When a crystalline Zn3Ir/HfSiO4 gate stack is calculated with r²SCAN (remark: a learned potential made the glass; this method failed its lab check), the effective workfunction Φ_eff is 4.510 eV.
When a crystalline NbPt/HfO2 gate stack, with 7 O/nm² at the interface is calculated with r²SCAN (remark: a learned potential made the glass; this method failed its lab check), the effective workfunction Φ_eff is 4.746 eV.
We ran r²SCAN on a crystalline TaTiC2/Al2O3 gate stack, with 4.5 O/nm² at the interface (remark: a learned potential made the glass; this method failed its lab check) and found that its effective workfunction Φ_eff is 4.283 eV.
When a crystalline RuTi/ZrO2 gate stack, with 4.5 O/nm² at the interface is calculated with r²SCAN (remark: a learned potential made the glass; this method failed its lab check), the effective workfunction Φ_eff is 3.856 eV.
When largely disordered PbPd on amorphous HfSiO4 with 4.5 O/nm² between them is calculated with r²SCAN (remark: a learned potential made the glass; this method failed its lab check), the effective workfunction Φ_eff is 5.116 eV.
We ran r²SCAN on a Ti3Mn/Al2O3 gate stack (remark: a learned potential made the glass; this method failed a lab check: effective work function on HfO₂) and found that its effective workfunction Φ_eff is 3.696 eV.
When a largely disordered AlNi/ZrO2 gate stack, with 7 O/nm² at the interface is calculated with r²SCAN (remark: a learned potential made the glass; this method failed its lab check), the effective workfunction Φ_eff is 3.828 eV.
When Mo3Sc on amorphous SiO2 is calculated with r²SCAN (remark: a learned potential made the glass), the effective workfunction Φ_eff is 3.659 eV and the work function Φ of the detached electrode is 3.127 eV.
When a largely disordered BaTi/HfO2 gate stack, with 2 O/nm² at the interface is calculated with r²SCAN (remark: a learned potential made the glass; this method failed its lab check), the effective workfunction Φ_eff is 3.334 eV.
When a crystalline NbW/HfO2 gate stack is calculated with r²SCAN (remark: a learned potential made the glass; this method failed its lab check), the effective workfunction Φ_eff is 3.864 eV.
We ran r²SCAN on a Mo3Si/HfSiO4 gate stack (remark: a learned potential made the glass; this method failed a lab check: effective work function on HfO₂) and found that its effective workfunction Φ_eff is 4.367 eV.
We ran r²SCAN on a crystalline MoYN2/HfO2 gate stack, with 2 O/nm² at the interface (remark: a learned potential made the glass; this method failed its lab check) and found that its effective workfunction Φ_eff is 3.883 eV.